DFT results

At the BEEF-vdW on rev-vdW-DF2 geometries level, an ordered monolayer of the thiol C11H22S (R-SH → RS* + H*, R = undec-10-enyl, H* on a surface anion) on clean rutile TiO2(110) (remark: not checked against measurements; sensitive to the slab's thickness; a small difference, which magnifies errors; at one density or more, not every molecule is bonded to the surface; at one density or more, protons moved, so the layer isn't quite the equation's product) shows a reaction energy per additional molecule as coverage goes from 3.49 to 5.23 nm⁻² (negative if favourable) of -0.4 eV.